We ran r2SCAN on Sr2As2S5 (Pca2_1, orthorhombic) and found that its electronic band gap at the r2SCAN level without SOC is 1.56 eV.

We ran r2SCAN on Cs2NaMg2H7 (I4/mmm, tetragonal) and found that its electronic band gap at the r2SCAN level without SOC is 3.57 eV.